- amorphous Ga-Zn oxide (Ga:Zn = 2:1), O atom (bonded to 2 Ga and 1 Zn; 3.35 Å from the defect) at an O vacancy (charge +2; the missing O was bonded to 2 Ga and 1 Zn; nearest metals Zn at 1.9 Å, Ga at 2.5 Å, Ga at 2.8 Å, Ga at 2.8 Å and Ga at 3.2 Å): LAK on r2SCAN geometries (remark: such values missed their lab check; a learned potential made the glass) quadrupole coupling C_Q of ¹⁷O 4.64 MHz